Calculations on substitutional Tl on the In site in InCrO2 in R-3m, rhombohedral (1/7 substitution) with PBEsol yield a lattice parameter along the a axis of 2.985 Å, a unit cell dimension c of 19.85 Å, an average distance from the dopant site to its 2 nearest neighbors of 2.438 Å and a ΔV_atom/V_atom of 1.270 %.
Calculations on La3P2 in R-3m, rhombohedral with PET-OMAD-S (machine-learned potential) yield an E_f of -1.16 eV/atom.
Calculations on substitutional F on the N site (site 1 of 4) in ZrTi6N7 in R-3m, rhombohedral (doped with 14.3% fluorine) with SOGGA yield an electronic DOS in a window of about ±0.4 eV centered on the Fermi energy of 0.477 states/eV per atom.
With r2SCAN+D3(BJ), we obtain for the MgZn2N2 (11-20) surface in P-3m1, trigonal (5.0 Å thick film) an electron affinity of 4.83 eV.